According to HSE, a substitutional Cl impurity at the O site in monoclinic ZrO2 (charge 0, spin 1/2, on the O site with 3 Zr at a mean 2.09 Å, about C1 symmetry, nucleus: Zr with 7 O at 2.06 to 2.30 Å, 3.3 Å from the atom with the most spin) (remark: hardly checked against measurements for such a metal; much of the isotropic part may be the PAW potential's error; the isotropic part is numerically unsure by about 3 MHz; the orbital term is left out, and may be large; the isotropic part lacks core polarization) has an A(⁹¹Zr) principal value (smallest in magnitude) of 2.68 MHz, an intermediate-magnitude principal value of the ⁹¹Zr hyperfine tensor of 4.36 MHz and a largest-magnitude principal value of the ⁹¹Zr hyperfine tensor of 5.29 MHz.